Calculated properties

LiAg2PbF8 in P1 was studied in DFT (r2SCAN), where its electron density of states mass equals 2.6 m_e, its effective density of conduction states at 300 K equals 1.1e+20 per cm³, its distance to the next conduction band of its spin equals 0.84 eV, its distance to the conduction bottom of the other spin equals 0.72 eV, its hole mass equals 13 m_e and its hole density of states mass equals 9.9 m_e.